amorphous InGaZnO4, Zn atom (bonded to 4 O; 3.66 Å from the defect) (the lower in coupling of 2 such) at interstitial H (charge -1; as H on metal; nearest metals Ga at 1.6 Å, Ga at 2.1 Å, Zn at 3.3 Å, In at 3.3 Å and Ga at 3.3 Å); r²SCAN (remark: such values missed their lab check; a learned potential made the glass; usually not the lowest form at this charge); quadrupole coupling C_Q of ⁶⁷Zn -23.4 MHz; field-gradient asymmetry η 0.61
gaseous Ta(NEt)H3⁻, doublet, anion of: (ethylimido)trihydridotantalum; ωB97X-D3(BJ); Hirshfeld charge on the Ta atom 0.17 e; Hirshfeld charge on the ethylimido ligand -0.47 e; least positive Hirshfeld charge on one lone H on the central Ta -0.24 e; most positive Hirshfeld charge on one lone H on the central Ta -0.23 e; Hirshfeld spin population on the Ta atom 0.91; Hirshfeld spin population on the ethylimido ligand 0.00